| Compound | Space group | System | Functional | Remark | VBM depth below vacuum [eV] | observed |
|---|---|---|---|---|---|---|
| AlInP2(11-20) surface | P3m1, #156 | 18.0 Å thin film | DFT (LDA) | - | 5.4 | - |
| lithium indium oxide (LiInO2) | I4_1/amd, #141 | (001)-oriented surface, 4.6 Å thin film | DFT (PBE) | - | 5.3 | - |
| HSi4 | - | sheet, H → F in the outermost H layer | DFT (r2SCAN) | - | 6.7 | - |
| Hf2TiSnS8 | Cm | sheet, 1 layer | vdW-DF-cx | - | 6.4 | - |
| InGaNAs | P3m1 | (11-20) surface, 5.6 Å film | DFT (PBE) | - | 4.8 | - |
| orthorhombic ZnSb | Pbca | (010) surface, 11.7 Å film | HSE06@PBE | - | 4.7 | - |
| high-temperature clinoenstatite (MgSiO3) | C2/c | (001) surface, 5.0 Å film | DFT (PBE) | - | 5.7 | - |
| monoclinic silver(I) carbonate(001) surface | - | 5.0 Å thin film | LAK | - | 6.1 | - |
| tetragonal gamma-lithium aluminum oxide(001) surface | - | 6.3 Å thin film | DFT (PBEsol) | - | 6.4 | - |
| rock-salt zinc(II) oxide(001) surface | Fm-3m, #225 | 10.7 Å thin film | PBE+D3(BJ) | - | 5.1 | ZnO (P63mc): ionisation energy = 7.7 eV (hole-blocking layer, quoted as HOMO level) |
| 2H-gallium(III) arsenide(11-20) surface | - | 8.0 Å thin film | PBE+D3 | - | 5.2 | GaAs (F-43m): ionisation energy = 5.56 eV |
| BiSSbTe2 | - | sheet | DFT (PBEsol) | - | 5.3 | - |
| cesium iodide (CsI) | Fm-3m, #225 | (001)-oriented surface, 11.5 Å thin film | DFT (PBE) | - | 5.4 | CsI (Pm-3m): ionisation energy = 6.45 eV (photoelectric threshold) |
| Pb2SSe(11-20) surface | R-3m, #166 | 8.6 Å thin film | DFT (PBE) | - | 4.7 | - |
| SiGe | R-3m | (11-20) surface, 3.9 Å film, hydrogen-capped | HSE06@PBE | - | 5.4 | - |
| BiSb5Te9 | Cm | sheet, 1 layer | PBE+D3(BJ) | - | 5.0 | - |
| Al2As2GaP(11-20) surface | P3m1, #156 | 7.9 Å thin film | HSE06@PBE | - | 5.8 | - |
| O6Sr2TiZr(100) surface | I4/m, #87 | 5.6 Å thin film | DFT (PBE) | - | 5.3 | - |
| molybdenum diselenide (MoSe2) | - | sheet | DFT (r2SCAN) | - | 5.6 | - |
| C | Fd-3m | (110) surface, 6.3 Å film, hydrogen-capped | HSE06@PBE | - | 3.9 | - |
| La2YLuO6 | P3m1 | (11-20) surface, 7.6 Å film | DFT (PBE) | - | 4.2 | - |
| SSeW | R3m, #160 | sheet, layer count 3 | rSCAN | doubtful | 3.7 | - |
| titanium(IV) sulfide (TiS2) | - | neutral S vacancy (V_S) in a sheet, 48 atoms per supercell | hybrid DFT (HSE06) | doubtful | 5.5 | - |
| chalcopyrite silver aluminium sulfide(110) surface | - | 8.0 Å thin film | hybrid DFT (HSE06) | - | 6.8 | - |